Simulation summary

| crystal | method | shortest film–substrate distance [angstrom] | interface dipole potential [eV] |
|---|---|---|---|
| face-centered cubic Au(100)/orthorhombic SrSnO3(010) interface | r²SCAN+rVV10 | 2.33 | 0.307 |
| face-centered cubic Pt(111)/triclinic In4Sn3O12(001) interface | r²SCAN+rVV10 | 2.04 | -0.0987 |